Sr₂BiSbO₆ (No. 148), at 2 GPa; evGW0@r2SCAN; calculated min. direct gap 4.622 eV
1T-palladium diselenide (No. 164), uniaxially strained by -2% along [0001]; rev-vdW-DF2; density of electronic states g(E) within roughly 0.2 eV on either side of the Fermi level 0.420 states/eV per atom; average band velocity magnitude at EF 5.467 10⁵ m/s; strain energy per atom 1.273 meV per atom; stress along the uniaxial loading direction (positive for tension) -1.004 GPa
ZrAuGa₂ (No. 123); SCAN; E_f -0.66 eV per atom
V₄Cu₂CN (No. 164); DFT (PBEsol) (remark: without LO-TO splitting); top zone-centre optical mode 744 1/cm
Ba3InO (Pm-3m), +2% biaxial strain in the (001) plane; r2SCAN meta-GGA; ρλ along the c-axis 17.70 10⁻¹⁶ Ω m²; strain energy per atom 3.993 meV per atom; mean in-plane stress (negative in compression) 0.902 GPa
CdLa2N2 (I4/mmm); WC (remark: doubtful: it includes the strain energy of another functional's geometry); E_f -1.19 eV per atom
FeCo₄Ge₃ (No. 123); r2SCAN meta-GGA (remark: without LO-TO splitting); top zone-centre optical mode 287 1/cm
Cu₂AgSbTe₄ (No. 12); MS0 (remark: doubtful: the cell and its end members may not have kept one structure); alloy formation enthalpy from the C2/m parent compounds Ag₃SbTe₄ and Cu₃SbTe₄ 11.50 meV per atom
vanadium monosulfide (No. 187), same cell size and shape as TiS; WC; density of electronic states g(E) within roughly 0.2 eV on either side of the Fermi level 0.943 states/eV per atom; average band velocity magnitude at EF 2.913 10⁵ m/s
B₃PAsSb (No. 44), at 9 GPa; r2SCAN meta-GGA; maximum distance from P to its first-shell neighbors 1.988 Å; relative volume change -5.759 %
WAg₂Cu (No. 139); DFT-LDA; density of electronic states g(E) within roughly 0.2 eV on either side of the Fermi level 0.785 states/eV per atom; average band velocity magnitude at EF 2.856 10⁵ m/s
AuIrS₂ (No. 166), uniaxially strained by -2% along [0001]; DFT (PBEsol); atomic volume 18.8 Å3/atom
Pb₂Zn₃S₂Se₃ (No. 160), same cell size and shape as Hg₂Zn₃S₂Se₃; PET-OMAD-S (machine-learned potential) (remark: without LO-TO splitting); top zone-centre optical mode 341 1/cm
Hf₂C (No. 164); DFT (PBEsol); bulk resistivity at room temperature 22.5 micro-ohm cm
Ta₂GaB (No. 160); r2SCAN meta-GGA; E_f -0.51 eV per atom
B4P2BiSb (P-4m2); HSE06 hybrid DFT; E_f 0.20 eV per atom
Hf₂ZrS₄Te₂ (No. 156), at 1 GPa; SCAN+rVV10; atomic volume 24.2 Å3/atom
Cs₂ThPbSeS₃ (No. 6); r2SCAN+SOC; E_f -1.59 eV per atom
Yb₃LuCo₈ (No. 115); optB88-vdW (remark: doubtful: it includes the strain energy of another functional's geometry); alloy formation enthalpy from the Fd3̄m parent compounds YbCo₂ and LuCo₂ -12.82 meV per atom
Sr₂Au₂AsPO₈ (No. 38); r2SCAN meta-GGA; E_f -1.92 eV per atom
BaPdGeSi₂ (No. 107); DFT (PBEsol); E_f -0.60 eV per atom
ZrTiSnS₆ (No. 156), same cell size and shape as ZrTiSnSe₆; r2SCAN+D3(BJ); lowest ω_opt(Γ) (< 0 if imaginary) -82.36 1/cm
rhombohedral graphite (carbon); r2SCAN+rVV10; mass density 2.283 g/cm³; average nearest-neighbor distance 1.419 Å; unit-cell parameter a 2.457 Å; lattice constant c 10.02 Å; minimum nearest-neighbour distance for C 1.419 Å; vs measured: a = 2.456, c = 10.044 Å (rhombohedral graphite); C (phase not stated): density = 3.51 g/cm³
Hf2AgGa (Fm-3m); r2SCAN+rVV10; atomic volume 18.5 Å3/atom